crystal, symmetry, system, functional, remark, result
zinc-blende gallium phosphide, "F-43m, cubic", "Pt_Ga, charge-state-specific ground-state geometry", r²SCAN, the spin is unsure; not checked against measurements, transition level above valence band (0/-1) 0.77 eV; pressure coefficient of the transition level's height above the valence band (0/-1) -10 meV/GPa; pressure coefficient of the transition level's depth below the conduction band (0/-1) -9 meV/GPa
polar orthorhombic (Pca21) Hf0.25Zr0.75O2 with Si on 3.12% of the cation sites, -, "stress-free, one quasi-random Zr24Hf7SiO64 cell, uniform polarization reversal with the polar and spacer layers swapping roles", r²SCAN+rVV10, -, mean travel of the anions relative to the cations 0.516 Å; effective charge of an anion over its travel -1.95 e
clean Cu(110) surface, -, "adsorbed product of the step CoCp(CO)2 → Co(C5H5)(CO)* + CO*, 0.93 nm⁻² coverage", r²SCAN on r²SCAN+rVV10 geometries, the product may have lower forms, work function with the adsorbate 4.08 eV
Co monomer on Al(111) with a quarter of the first-layer atoms replaced by Ag, -, -, r²SCAN+rVV10, "a lower site may have been missed; the adatom is metastable, as it's lower once it enters or rearranges the surface; functionals disagree on its spin; the added element's arrangement is assumed", energy change on exchange with a surface atom -1.366 eV